DFT results

When rock-salt lead monotelluride is calculated with AFQMC, the atomization energy per atom is 3.258 eV per atom. In experiments on it, the cohesive energy is 465 kJ/mol (heats of formation).